First-principles data

When L12 TaCo₃(110) in #221 is calculated with DFT-r2SCAN, the surface energy γ is 2.89 J/m^2. When W₂N₃(021) in #8 is calculated with DFT-r2SCAN, the surface energy γ is 2.52 J/m^2.